r²SCAN gives HfO8Ta2Ti in P2/m (under an applied pressure of 2.5 GPa) a mean density of states in a window of roughly ±0.4 eV centred on EF of 0.291 states/eV per atom, a spin polarisation in the vicinity of the Fermi level of 68.25 % and a largest atomic spin magnetic moment of 0.906 μ_B.

PBEsol predicts that Co6Nb4Ta3 in R-3m has a mean density of states in a window of roughly ±0.4 eV centred on EF of 1.036 states/eV per atom.

LDA gives MoRhTi2 in Pm-3m a mean density of states in a window of roughly ±0.4 eV centred on EF of 0.773 states/eV per atom.

r²SCAN gives Cu2SnSiP4 in Aem2 a mean density of states in a window of roughly ±0.4 eV centred on EF of 0.386 states/eV per atom and an energy per atom referenced to the I-4 atomic arrangement of 21.01 meV per atom.

BLYP+SOC predicts that B6Cr2Sc in P6/mmm has a mean density of states in a window of roughly ±0.4 eV centred on EF of 0.503 states/eV per atom, a largest atomic spin magnetic moment of 1.684 μ_B and a highest atom-resolved orbital moment mL in absolute value of 0.038 μ_B.

GFN1-xTB (tight binding) gives S3SeTiW in P3m1 (remark: doubtful: it relaxed to a cell whose proportions differ from the given one's by over 8%) a mean density of states in a window of roughly ±0.4 eV centred on EF of 0.585 states/eV per atom.

BEEF-vdW gives Ag2AuCu5In6Sn2 in Fmm2 (+2.4% biaxial (010) strain at constant perpendicular cell length) (remark: doubtful) a mean density of states in a window of roughly ±0.4 eV centred on EF of 0.326 states/eV per atom.

PBEsol gives Ir2MgO6 in P4_2/mnm a mean density of states in a window of roughly ±0.4 eV centred on EF of 0.514 states/eV per atom.

v2-sregTM gives IrNi3Si5V3 in R3m a mean density of states in a window of roughly ±0.4 eV centred on EF of 0.515 states/eV per atom, a spin polarisation in the vicinity of the Fermi level of 1.61 % and a largest atomic spin magnetic moment of 0.726 μ_B.

r²SCAN predicts that As2CdSn in Ama2 (+1.5% biaxial (001) strain at constant perpendicular cell length) has a mean density of states in a window of roughly ±0.4 eV centred on EF of 0.115 states/eV per atom, a strain energy of 4.170 meV per atom and an avg. in-plane stress (+ = tension) of 1.644 GPa.

r²SCAN predicts that AgS4Zn2 in Fd-3m (with the lattice vectors of Co2AgS4) has a mean density of states in a window of roughly ±0.4 eV centred on EF of 0.670 states/eV per atom.

LDA (VWN) predicts that CrHgO2 in R-3m (FM configuration) has a mean density of states in a window of roughly ±0.4 eV centred on EF of 0.512 states/eV per atom, a spin polarisation in the vicinity of the Fermi level of 85.87 % and a largest atomic spin magnetic moment of 2.123 μ_B.

BLYP predicts that BaFeP2Pd in F222 (with the lattice vectors of BaFeNiP2) has a mean density of states in a window of roughly ±0.4 eV centred on EF of 0.758 states/eV per atom.

r²SCAN predicts that Ge2LaMnPt in I-4m2 has a mean density of states in a window of roughly ±0.4 eV centred on EF of 0.381 states/eV per atom and a largest atomic spin magnetic moment of 3.934 μ_B.

r²SCAN predicts that PbSi5 in Fmm2 (uniaxial ε_[100] = -3%, ε⊥ = 0) has a mean density of states in a window of roughly ±0.4 eV centred on EF of 0.123 states/eV per atom, a strain energy of 10.46 meV per atom and a σ (uniaxial, tension positive) of -4.661 GPa.

r²SCAN gives As2Au4Mg in P4_2/mnm (with the lattice vectors of MgAu4P2) a mean density of states in a window of roughly ±0.4 eV centred on EF of 0.180 states/eV per atom.

PBEsol predicts that Co8TiY3 in R3m (under an applied pressure of 2.5 GPa) (remark: doubtful: the average over energy may be far from the value at the Fermi level itself, and can even change the other way) has a mean density of states in a window of roughly ±0.4 eV centred on EF of 1.349 states/eV per atom.

vdW-DF-cx gives As2B3Ga3N4 in Amm2 a mean density of states in a window of roughly ±0.4 eV centred on EF of 0.164 states/eV per atom.

rVV10 predicts that Se5Ta in Cmcm has a mean density of states in a window of roughly ±0.4 eV centred on EF of 0.405 states/eV per atom.

r2SCAN+rVV10 gives Se8V3Zr in R-3m a mean density of states in a window of roughly ±0.4 eV centred on EF of 0.470 states/eV per atom, a spin polarisation in the vicinity of the Fermi level of 73.23 % and a largest atomic spin magnetic moment of 1.394 μ_B.

r²SCAN predicts that Sc2NiB4 in Ibam has a mean density of states in a window of roughly ±0.4 eV centred on EF of 0.425 states/eV per atom.

optB88-vdW gives FeIr4 in C2/m (-3% biaxial strain in the (001) plane) a mean density of states in a window of roughly ±0.4 eV centred on EF of 0.990 states/eV per atom and a largest atomic spin magnetic moment of 1.984 μ_B.

PBEsol gives Al5Ga6La3Sc in F222 a mean density of states in a window of roughly ±0.4 eV centred on EF of 0.473 states/eV per atom.

r2SCAN+SOC predicts that CeIn2 in Cmmm has a mean density of states in a window of roughly ±0.4 eV centred on EF of 1.289 states/eV per atom, a largest atomic spin magnetic moment of 1.011 μ_B and a highest atom-resolved orbital moment mL in absolute value of 0.251 μ_B.

PBEsol predicts that Ta2VCo3 in P63/mmc has a mean density of states in a window of roughly ±0.4 eV centred on EF of 1.158 states/eV per atom.

LDA predicts that NbTe3 in P21/m has a mean density of states in a window of roughly ±0.4 eV centred on EF of 0.536 states/eV per atom.

HISS predicts that Mn2ZnGa in I4/mmm has a mean density of states in a window of roughly ±0.4 eV centred on EF of 0.386 states/eV per atom and a largest atomic spin magnetic moment of 3.799 μ_B.

PBEsol gives Hf5In2Rh8Ti in P2/m (biaxial ε∥ = +2.4%, (100) plane) a mean density of states in a window of roughly ±0.4 eV centred on EF of 0.679 states/eV per atom, a strain energy of 14.27 meV per atom and an avg. in-plane stress (+ = tension) of 5.543 GPa.

HISS predicts that NiSe4W in P2/c has a mean density of states in a window of roughly ±0.4 eV centred on EF of 0.457 states/eV per atom.

HSE06 predicts that AlCu4InS6 in Cm (uniaxial [001] strain of -1%) has a mean density of states in a window of roughly ±0.4 eV centred on EF of 0.405 states/eV per atom, a strain energy of 0.398 meV per atom and a σ (uniaxial, tension positive) of -0.659 GPa.

rev-vdW-DF2 gives Nb2PtS8Ti in P3m1 (under an applied pressure of 4.5 GPa) a mean density of states in a window of roughly ±0.4 eV centred on EF of 0.387 states/eV per atom.

mBEEF gives ZnCuAl4O8 in F-43m (at 2 GPa) a mean density of states in a window of roughly ±0.4 eV centred on EF of 0.223 states/eV per atom, a spin polarisation in the vicinity of the Fermi level of -97.60 % and a largest atomic spin magnetic moment of 0.653 μ_B.